Calculated properties

At the hybrid DFT (HSE06) level, Va_Ga in 3C-GaP (charge -2, spin 1/2, about C3v symmetry, nucleus: P with 3 Ga at 2.32 to 2.34 Å, 3.64 Å from the atom with the most spin, mean of 3 alike) (remark: the isotropic part lacks core polarization) shows a principal ³¹P hyperfine value (smallest in size) of 56.8 MHz, a principal ³¹P hyperfine value (middle in size) of 57.4 MHz and a principal ³¹P hyperfine value (largest in size) of 88.2 MHz.
According to hybrid DFT (HSE06), the P_Si–N_O complex in low quartz (SiO₂) (charge -1, spin 1/2, about C1 symmetry, nucleus: P with 1 N at 1.56 Å and 3 O at 1.65 to 1.79 Å, part of the defect and with the most spin) (remark: this charge is never the stable one; the isotropic part lacks core polarization) has a principal ³¹P hyperfine value (smallest in size) of 2678 MHz, a principal ³¹P hyperfine value (middle in size) of 2712 MHz and a principal ³¹P hyperfine value (largest in size) of 3109 MHz.